Calculated properties

Sc15Zr21B4C36 [Cm, no. 8] | r2SCAN | net magnetization 0.0 Bohr magnetons per atom
ThNi7 [P-3m1] | r2SCAN | net magnetization 0.3 Bohr magnetons per atom